Calculated properties

Y₃C (space group Immm)
functional: HSE06
elastic Debye temperature: 330.8 K

NiAs-type titanium(II) selenide (space group P6₃/mmc), lithium on the titanium site (LiTi), substituted fraction x = 1/18
functional: HSE06
density of states within about 0.4 eV of the Fermi level: 0.474 states/eV per atom

aluminium diboride, slab model of the (101̄1) surface, about 10 Å thick, with titanium in place of the outermost aluminum
functional: LDA
work function: 4.41 eV

BaSrW2O8 (space group I-4)
functional: PBEsol
volume: 15.5 Å³ per atom